compound & space group & functional & formation energy from the elements [eV/atom] \\
\hline
Li2IrBr4Cl2 & P-1 & rev-vdW-DF2 & -1.12 \\
Sn$_{2}$Nb$_{3}$Hf$_{3}$ & R-3, rhombohedral & GGA-PBEsol & -0.25 \\
Zn$_{6}$Nb$_{2}$Ti & P6/mmm, hexagonal & PET-OMat-S (machine-learned potential) & -0.09 \\
Sn$_{2}$Zn$_{2}$P$_{3}$As & C2, monoclinic & MACE-MPA-0 (machine-learned potential) & -0.20 \\